Simulation summary

At the hybrid DFT (HSE06) level, Cd3SrCs4F12 (space group Im-3m, no. 229) shows a calculated energy gap including spin-orbit interaction of 6.03 eV. According to hybrid DFT (HSE06), In2HgCl2 (space group P21/m, no. 11) has a calculated energy gap including spin-orbit interaction of 0.00 eV. According to DFT (r2SCAN), SnY4GeC (space group Cmcm, no. 63) has a calculated energy gap including spin-orbit interaction of 0.00 eV. At the DFT (r2SCAN) level, SnPd5Ca2 (space group I4mm, no. 107) shows a calculated energy gap including spin-orbit interaction of 0.00 eV. At the DFT (r2SCAN) level, CmSb5O12 (space group R-3m, no. 166) shows a calculated energy gap including spin-orbit interaction of 3.41 eV. According to hybrid DFT (HSE06), Pa3BiRb4O12 (space group Im-3m, no. 229) has a calculated energy gap including spin-orbit interaction of 2.46 eV. At the DFT (r2SCAN) level, Pd2Ir2La3Si4 (space group Immm, no. 71) shows a calculated energy gap including spin-orbit interaction of 0.00 eV. At the DFT (r2SCAN) level, La2MgCSb (space group P4/mmm) shows a calculated energy gap including spin-orbit interaction of 0.00 eV. At the DFT (r2SCAN) level, IrCoCrV (space group Pmmm, no. 47) shows a calculated energy gap including spin-orbit interaction of 0.00 eV. According to hybrid DFT (HSE06), Pd2PtGe (space group P4/mmm) has a calculated energy gap including spin-orbit interaction of 0.00 eV. According to DFT (r2SCAN), GaIrRhTa (space group I-4m2, no. 119) has a calculated energy gap including spin-orbit interaction of 0.00 eV. According to hybrid DFT (HSE06), ordered NaIn0.75Ga0.25O2 (space group R-3m, no. 166) has a calculated energy gap including spin-orbit interaction of 3.75 eV. At the DFT (r2SCAN) level, Ga3IrNi4Y2 (space group P-4m2, no. 115) shows a calculated energy gap including spin-orbit interaction of 0.00 eV. According to hybrid DFT (HSE06), Au3As (space group Pmmn, no. 59) has a calculated energy gap including spin-orbit interaction of 0.00 eV. According to DFT (r2SCAN), PtCrB (space group Cmcm, no. 63) has a calculated energy gap including spin-orbit interaction of 0.00 eV. According to DFT (r2SCAN), W3Al4Ge2 (space group C2) has a calculated energy gap including spin-orbit interaction of 0.00 eV.